First-principles data

Se_i (q = 0) in As6BiK3Se12 [P-3, No. 147] (44-atom cell, from the pure elements) was studied in AM05 (remark: doubtful: it includes the strain energy of another functional's geometry), where its formation enthalpy equals 0.62 eV.

A neutral C vacancy (next to 4 Ta and 1 Ti) in Ta3TiC3Si [Cm] (24-atom cell, from the pure elements) was studied in HSE06 (remark: doubtful: it includes the strain energy of another functional's geometry), where its formation enthalpy equals 1.76 eV.

Within rev-vdW-DF2, Ge_Si (q = 0) (next to 3 Ge, 2 Si, 2 V and 3 W) in GeSi3VW [Amm2, No. 38] (36-atom cell, from the pure elements) (remark: doubtful: it includes the strain energy of another functional's geometry) is found to have a formation enthalpy of 0.75 eV.

A neutral Ru-on-Al antisite (13-fold site) in RuGa2Al6 [P31m] (27-atom cell, from the pure elements) was studied in r2SCAN, where its formation enthalpy equals -0.22 eV.